SrAgBi in P63mc, (11-20) surface, 7.3 Å film by DFT (r2SCAN) → electron affinity 3.62 eV